Simulation summary

Within transition-state theory on r²SCAN+rVV10 (no better than guessing on published processes), the initial uptake of bis(ethylcyclopentadienyl)ruthenium after the inhibitor 3-hexyne (100 Pa; a full layer wherever it stays) on uncovered Cu(111) compared with a SiOCH surrogate, methylated amorphous SiO₂ carrying 2.8 Si-bound CH₃ and 1.4 OH per nm² (precursor partial pressure 10 Pa) (remark: this method missed its lab check on sticking probabilities; first steps on ideal surfaces, not a film's selectivity; one patch of a glass that a learned potential made; the slab may have a lower form; this approach missed its lab check on selectivity; uptake on Cu(111) is rough; uptake on SiOCH may be too high) is found to have a log10 of the uptake rate on Cu(111) over that on SiOCH (250 °C) of 4.3 and a log10 of the uptake rate on Cu(111) over that on SiOCH (350 °C) of 2.9.